Calculations on the (11-20) facet of IrF₃ in R-3c (thickness t = 7.4 Å) with DFT (PBEsol) yield a γ_surf of 1.25 J/m².